Calculated properties

LaMn7O12 in No. 204, Co substitutional on Mn (4-fold site), 1 in 14 / DFT-r2SCAN / unit-cell parameter a: 7.439 Å / doped-site bond distance d_avg, averaged over the 4 nearest neighbours: 1.998 Å / relative change in volume per atom: -0.733 %
LiCrSe2 in No. 166 / DFT-r2SCAN / V/N: 18.6 Å³ per atom